When InNi4Sc (Cmmm) is calculated with HSE03, the density of states within about 0.2 eV of the Fermi energy is 0.531 states/eV per atom.
We ran r²SCAN+rVV10 on F2OSn2 (C2/m) and found that its computed band gap E_g is 2.6 eV.
We ran optB88-vdW on PbB2GeO6 (R-3) (remark: without LO-TO splitting) and found that its highest Γ-point phonon frequency is 1187 cm^-1.
We ran hybrid DFT (HSE06) on cubic magnesium peroxide (+1.5% uniaxial strain parallel to [001]) and found that its lowest ω_opt(Γ) (< 0 if imaginary) is 224.8 cm^-1.
When BeMg2S4Zn (R3m) is calculated with DFT (PBEsol), the reciprocal of the direction-averaged inverse hole effective mass is 0.630 m_e, the G_VRH is 24.12 GPa, the polycrystalline Young's modulus (Hill) is 64.79 GPa, the C11 is 105.8 GPa and the C12 is 48.73 GPa.
We ran DFT (PBEsol) on IrAl5 (Pmmm) (+2.4% biaxial strain in the (010) plane) and found that its lowest ω_opt(Γ) (< 0 if imaginary) is 109.5 cm^-1.
When CaYGe2 (Amm2) (on the lattice of CaYSi2) is calculated with DFT (PBEsol), the density of states within about 0.2 eV of the Fermi energy is 0.534 states/eV per atom, the average Fermi velocity is 3.714 10⁵ m/s, the isotropically averaged Drude plasma energy is 3.399 eV and the direction-averaged ρλ is 18.76 10⁻¹⁶ Ω m².
When Ba2O6TaZr (Fm-3m) is calculated with mBEEF, the atomic volume is 14 A^3/atom.
When CaHfIrAl (F-43m) is calculated with DFT (r2SCAN), the m_e* is 0.84 m_e.
When AcCsSe2 (P6_3/mmc) (+1.6% biaxial strain in (11-20), no Poisson relaxation) is calculated with DFT (r2SCAN), the mean nearest-neighbor separation is 3.305 Å, the shortest center-to-vertex distance in the Cs coordination polyhedron is 3.747 Å and the first-shell Cs bond distance (max.) is 3.759 Å.
When SeTe2 (Pnnm) is calculated with r²SCAN+D3(BJ), the ρ is 5.599 g/cc, the mean nearest-neighbor separation is 2.776 Å, the a is 5.055 Å, the lattice parameter b is 9.855 Å, the length of lattice vector c is 3.979 Å and the smallest separation between any tellurium atom and another atom is 2.745 Å.
When wurtzite beryllium oxide is calculated with r²SCAN0 (remark: doubtful: it includes the strain energy of another functional's geometry), the energy relative to zinc blende is -8.24 meV/atom.
We ran hybrid DFT (HSE06) on V2Fe (P-3m1) and found that its lowest ω_opt(Γ) (< 0 if imaginary) is 261.6 cm^-1.
When Ag2GeMgTe4 (I-42m) is calculated with DFT (r2SCAN), the atomic volume is 32 A^3/atom.
We ran DFT (PBEsol) on AlGaP2 (P-4m2) (under 1.5 GPa) and found that its lowest ω_opt(Γ) (< 0 if imaginary) is 113.2 cm^-1, its average κ_L at room temperature is 48.77 W/(m K), its 300 K lattice thermal conductivity (LTC) transverse to the c axis is 51.74 W/(m K), its κ_L along the c axis at room temperature is 42.83 W/(m K) and its average lattice thermal conductivity of the isotopically pure crystal at room temperature is 49.85 W/(m K).
When AlAsGaSb (P3m1) (under 2 GPa) is calculated with PET-OMAD-S (machine-learned potential), the average κ_L at room temperature is 21.96 W/(m K), the 300 K lattice thermal conductivity (LTC) transverse to the c axis is 23.79 W/(m K), the κ_L along the c axis at room temperature is 18.30 W/(m K) and the average lattice thermal conductivity of the isotopically pure crystal at room temperature is 22.34 W/(m K).
When CsLiP2Zn2 (P-3m1) is calculated with DFT (PBEsol), the lowest ω_opt(Γ) (< 0 if imaginary) is 58.98 cm^-1.
We ran DFT (r2SCAN) on Bi2In5PSb2 (R3m) (lattice fixed to that of Ga5PBi2Sb2) (remark: without LO-TO splitting) and found that its highest Γ-point phonon frequency is 352 cm^-1.
When As3Cs4PSi2 (Cm) is calculated with DFT (PBEsol), the static dielectric constant is 11.
When Al4ScTi (F-43m) is calculated with LAK, the density of states within about 0.2 eV of the Fermi energy is 0.432 states/eV per atom.
We ran DFT (LDA) on Br2CdFTl (P2_1/m) and found that its atomic volume is 26 A^3/atom.
When AlNaP2S3Se3 (P1) is calculated with optB88-vdW, the reciprocal of the direction-averaged inverse hole effective mass is 1.120 m_e.
We ran evGW@r²SCAN on RbBaAs (P63/mmc) (on the lattice of KBaAs) and found that its computed band gap E_g is 1.5 eV.
We ran MACE-MPA-0 (machine-learned potential) on antiperovskite Mn3NPt (lattice fixed to that of Mn3CuN) (remark: without LO-TO splitting) and found that its highest Γ-point phonon frequency is 636 cm^-1.